At the PBEsol level, the RuSb (010) surface (space group Pnma) (thickness t = 9.5 Å) shows a surface formation energy of 1.72 J m-2.

At the HSE06 level, the Sc2InAlN4 (110) surface (space group P4/mmm) (thickness t = 6.7 Å) shows a computed direct gap E_g,dir of 1.379 eV.

According to LDA, BaAl2Se4 (space group Cccm) has a hole conductivity effective mass (directional harmonic mean) of 0.680 m_e.

According to LDA, the (100) surface of Zr4RhGa (space group I422) (9.9 Å film) (remark: doubtful: it includes the strain energy of another functional's geometry) has a surface formation energy of 2.21 J m-2.